Compound  Symmetry  System  Method  Remark  Work function φ [eV]  experiment
GaInSeTe  -  Mg_In in a sheet, 1-in-9 replacement  r²SCAN  doubtful  5.35  -
ZnAg2Sr  R3m  (11-20) surface plane, 9.1 Å thin film  GGA-PBEsol  -  3.56  -
Al3Ag4  R-3m  (11-20) surface plane, 7.2 Å thin film  r2SCAN+rVV10  -  4.18  -
MgSc2Zn  Fm-3m  (110) surface, 7.3 Å film  BLYP  -  2.78  -
PdLaSi  I4_1md  (110) surface plane, 12.0 Å thin film  r2SCAN+D3(BJ)-ATM  -  3.55  -
NiNb2  I4/mcm  (100) surface plane, 9.2 Å thin film  HSEsol  -  3.66  -
AlCuNiIr  F-43m  (110) surface plane, 4.1 Å thin film  HSE  -  4.78  -
InIr2W  P4/mmm  (110) surface plane, 4.0 Å thin film  GGA-PBEsol  -  4.77  -
Au6GeBi2  P-3m1  (0001) surface plane, 5.8 Å thin film  GGA-PBEsol  -  4.88  -
Mg3IrCu2  P-3m1  (10-10) surface, 3.8 Å film  DFT-LDA  -  3.26  -
AlNi5  P-62m  (10-10) surface plane, 14.9 Å thin film  r2SCAN+rVV10  -  4.38  -
ruthenium metal  R-3m  (0001) surface plane, 17.1 Å thin film  OFR2  -  4.98  Ru (hcp, P63/mmc): work function = 5.4 eV (single crystal, (0001) face)